Computed values

RbLu2ScO5 [R3m] by G₀W₀@r2SCAN → calculated smallest vertical QP gap minus fundamental QP gap (G₀W₀ without e–h interaction) 0.11 eV
Li3Ga2AlO6 [No. 12] by G₀W₀@r2SCAN → calculated smallest vertical QP gap minus fundamental QP gap (G₀W₀ without e–h interaction) 0.32 eV
LiBaP [No. 187] by G₀W₀@r2SCAN → calculated smallest vertical QP gap minus fundamental QP gap (G₀W₀ without e–h interaction) 0.00 eV
Sr(SCN)2 [No. 15] by G₀W₀@r2SCAN → calculated smallest vertical QP gap minus fundamental QP gap (G₀W₀ without e–h interaction) 0.08 eV
Na2Te [No. 225] by G₀W₀@r2SCAN → calculated smallest vertical QP gap minus fundamental QP gap (G₀W₀ without e–h interaction) 0.00 eV
MgAl2H8 [No. 3] by G₀W₀@r2SCAN → calculated smallest vertical QP gap minus fundamental QP gap (G₀W₀ without e–h interaction) 0.32 eV
NbICl3 [No. 44] by G₀W₀@r2SCAN → calculated smallest vertical QP gap minus fundamental QP gap (G₀W₀ without e–h interaction) 0.00 eV
K4Se3 [No. 166] by G₀W₀@r2SCAN → calculated smallest vertical QP gap minus fundamental QP gap (G₀W₀ without e–h interaction) 0.00 eV